First-principles data

Ba2TiSnO6 [P4/mmm, tetragonal], -1% biaxial strain in the (110) plane by DFT (PBEsol) → theoretical band gap 2.6 eV
In2GaAlP4 [Cm], -3% biaxial strain in the (001) plane by GW (G0W0 from PBE) → theoretical band gap 1.8 eV; vs expt.: unstrained Al0.25Ga0.25In0.5P (alloy, F-43m): band gap = 2.25 eV (disordered alloy, at direct-indirect crossover composition)